{"compound": "ZrW2MoN2", "space_group": "P4mm", "system": "(110) surface, 8.5 Å film", "method": "optPBE-vdW", "vacuum work function [eV]": 4.13}
{"compound": "tetragonal Pt-Pd-Bi compound Pt₄Pd₄Bi (1 0 0) surface", "space_group": "I4/mmm", "system": "8.5-Å-thick slab", "method": "rev-vdW-DF2", "vacuum work function [eV]": 4.93}
{"compound": "La-Pd-In compound LaPdIn₂", "system": "thin film exposing the (001) face, thickness of about 11 Å, with substitution of the outermost In by Cd", "method": "rev-vdW-DF2", "vacuum work function [eV]": 3.99}
{"compound": "tetragonal Sc-Ir-Zn compound Sc₃Ir₂Zn (1 0 1) surface", "space_group": "P4/mmm", "system": "9.1-Å-thick slab", "method": "GGA-PBEsol", "vacuum work function [eV]": 3.71}
{"compound": "cubic Mg-Zr-Pd-Cu compound MgZrPdCu (1 1 0) surface", "space_group": "F-43m", "system": "13.6-Å-thick slab", "method": "HSE06", "vacuum work function [eV]": 3.72}
{"compound": "Al", "system": "thin film exposing the (0001) face, thickness of about 14 Å, with substitution of the outermost Al by Ti", "method": "r²SCAN", "remark": "doubtful", "vacuum work function [eV]": 4.32}
{"compound": "trigonal Sr-Au-Ag-Zn compound SrAu₂AgZn₂ (10-10) surface", "space_group": "P-3m1", "system": "15.4-Å-thick slab", "method": "GGA-PBEsol", "vacuum work function [eV]": 4.18}
{"compound": "orthorhombic LiFeN (lithium iron nitride)", "space_group": "Pmn2₁", "system": "(1 0 0) surface plane, 7.1-Å-thick slab", "method": "N12", "vacuum work function [eV]": 3.20}
{"compound": "ScPtNiSn", "space_group": "F-43m", "system": "(110) surface, 6.8 Å film", "method": "r2SCAN+rVV10", "vacuum work function [eV]": 4.07}
{"compound": "Nb-Mo compound NbMo", "system": "thin film exposing the (110) face, ca. 9 Å thick", "method": "vdW-DF-cx", "vacuum work function [eV]": 4.55}
{"compound": "rhombohedral Pt-Ni-Sn compound PtNi₂Sn₄ (0001) surface", "space_group": "R-3m", "system": "8.9-Å-thick slab", "method": "r²SCAN", "vacuum work function [eV]": 3.93}
{"compound": "LaPd2Ga", "space_group": "R-3m", "system": "(11-20) surface, 4.4 Å film", "method": "r2SCAN+SOC", "vacuum work function [eV]": 3.75}
{"compound": "rhombohedral Ta-Ru-Al compound Ta₃Ru₄Al (11-20) surface", "space_group": "R-3m", "system": "10.9-Å-thick slab", "method": "TM", "vacuum work function [eV]": 4.71}
{"compound": "monoclinic Fe-Ni compound Fe₅Ni₇ (1 0 0) surface", "space_group": "C2/m", "system": "5.3-Å-thick slab", "method": "GGA-PBEsol", "vacuum work function [eV]": 4.75}
{"compound": "monoclinic Ba-Zn-Ga compound Ba₈ZnGa₂ (0 1 0) surface", "space_group": "C2/m", "system": "8.6-Å-thick slab", "method": "GGA-PBEsol", "vacuum work function [eV]": 2.48}
{"compound": "monoclinic Hf-Ti-In compound Hf₂Ti₄In₃ (1 0 0) surface", "space_group": "C2/m", "system": "20.7-Å-thick slab", "method": "r2SCAN+D3(BJ)", "vacuum work function [eV]": 3.86}